## carbon (space group Fd-3m), interstitial H atom next to substitutional Mg (H_i–Mg_C), charge 0, spin 1/2, about Cs symmetry, nucleus: C with 4 C at 1.46 to 1.56 Å, 1.46 Å from the atom with the most spin, mean of 2 alike
HSE06 results
¹³C isotropic hyperfine parameter a_iso: -12.0 MHz
dipolar part of the ¹³C hyperfine interaction, (A∥ − A_iso)/2: 1.36 MHz
spin-up minus spin-down electron count in the atom's Voronoi cell: 0.001 electrons
integrated s spin density inside the atomic PAW sphere: -0.002 electrons
Np↑ − Np↓ in the atom's PAW sphere: -0.003 electrons